DFT results

- Sn2Ge3Si3 [Cm], +1% uniaxial strain along [100], other dimensions held: GFN1-xTB (tight binding) strain energy per atom 0.992 meV per atom, σ_uniaxial (tensile > 0) 1.212 GPa
- MgCd2NiO4 [P3m1]: SevenNet-0 (machine-learned potential) (remark: without LO-TO splitting) highest optical phonon frequency at Γ 502 cm-1
- ordered Sn0.5Si0.5C [P6_3mc], under biaxial strain of -2.4% in the (0001) plane, other dimensions fixed: GGA-PBEsol strain energy per atom 21.48 meV per atom, mean in-plane stress σ∥ (positive = tensile) -11.50 GPa
- AlVC2 [P3m1], (0001) biaxial strain, ε = +2%: LDA computed band gap 0.00 eV
- palladium (Pd) [Fm-3m]: GGA-PBE compression modulus 173 GPa; vs measured: bulk modulus 180 GPa (fcc)
- TiSiC2 [Cm], ordered, space group Pm, 50% unlike pairs: GGA-PBE computed band gap 1.31 eV
- RuIrNi2Al4 [R-3m]: GGA-PBE cell length a 4.185 Å, unit-cell parameter c 20.53 Å, volumetric mass density 8.297 g cm⁻³, average nearest-neighbor distance 2.553 Å
- MgCdFeF6 [C2/c]: PBE+U largest single-site spin moment (m_max) 3.780 Bohr magnetons
- ordered Mg0.5Zn0.5Se [P3m1]: MS2 (remark: doubtful: it includes the strain energy of another functional's geometry) enthalpy of formation -0.99 eV/atom
- ZrWAl6 [C2/m]: r²SCAN DOS within ~0.2 eV of EF 0.208 states/eV per atom
- SC16 gallium arsenide [Pa-3]: GFN1-xTB (tight binding) Vickers hardness (empirical model) 5.001 GPa, polycrystalline longitudinal sound velocity 4.242 km s⁻¹, polycrystalline transverse sound velocity 2.468 km s⁻¹, Debye temperature derived from elastic moduli 290.5 K; vs measured: GaAs (F-43m): Knoop hardness 750 kgf/mm² (300 K), longitudinal speed of sound 5.12 km/s, transverse speed of sound 3.35 km/s (single crystal, 300 K, piezoelectrically active shear mode), Debye temperature 344 K (0 K)
- PbBeS2 [P3m1]: r²SCAN effective mass of electrons 0.51 mₑ
- Ir2PtNiSi4 [Pm]: vdW-DF-C09 DOS within ~0.2 eV of EF 0.244 states/eV per atom
- Re4As6S3 [R3m], uniaxially strained by -2% along [11-20]: GGA-PBEsol strain energy per atom 3.988 meV per atom, σ_uniaxial (tensile > 0) -3.375 GPa
- tetragonal bismuth oxychloride [P4/nmm], uniaxially strained by -2% along [001]: r²SCAN+D4 strain energy per atom 1.210 meV per atom, σ_uniaxial (tensile > 0) -0.889 GPa
- Ge2BiSb3Te8 [Cm], uniaxially strained by -2.4% along [100]: GGA-PBEsol (remark: doubtful: the gap is so narrow that the bands may be crossed or inverted) computed band gap 0.05 eV
- SiC3 [Pmm2]: PBE+D3(BJ) V/N 11.6 A^3/atom
- ordered Ti0.5Zr0.5O2 [Cmmm]: r²SCAN (remark: doubtful: it includes the strain energy of another functional's geometry) relative energy vs. the R-3m polymorph -119.8 meV per atom
- ordered In0.5Ga0.5Sb [P3m1]: GGA-PBE compression modulus 39 GPa
- ordered InSe0.75S0.25 [P3m1]: PET-MAD-S 1.6+D3(BJ) (machine-learned potential) C44 9.99 GPa
- Ge4SSe2Te [Pm]: rev-vdW-DF2 V/N 24.3 A^3/atom
- zirconium silicate (ZrSiO4) [P2_1]: GGA-PBE volumetric mass density 2.884 g cm⁻³, average nearest-neighbor distance 1.759 Å, cell length a 5.990 Å, cell parameter along the b axis 4.251 Å, unit-cell parameter c 8.289 Å, conventional unit-cell parameter β 90.02 deg; vs measured: ZrSiO4 (zircon, I41/amd): density 4500 kg/m³
- LaYPt4Si4 [Cmmm]: optB88-vdW (remark: doubtful: it includes the strain energy of another functional's geometry) enthalpy of formation -0.97 eV/atom
- ScGaO3 [P63/mmc]: MACE-MPA-0 (machine-learned potential) relative energy vs. the R3c polymorph -38.52 meV per atom